DFT results

Crystal  System  Functional  Remark  Length of the shortest adsorbate-to-surface O-Ru bond [Å]
RuCpEt(CO)2 adsorbed on bare RuO2(110)  coverage 0.85 per nm², intact  rev-vdW-DF2  -  2.26
EtOH adsorbed on Ru(0001), with a quarter layer of O in hcp hollows (2×2)  coverage 0.99 per nm², intact  vdW-DF2  -  2.32
O₂ adsorbed on the clean RuAl(110) surface  coverage 1.00 per nm², intact  rev-vdW-DF2  at best metastable, as a reacted form is lower in r2SCAN+rVV10  1.95